First-principles data

AM05 gives KGe6 (space group Cmcm) a calculated band gap of 0.00 eV. BEEF-vdW predicts that C10H12N2O4 (space group P-1) has an energy of formation of -0.39 eV/atom.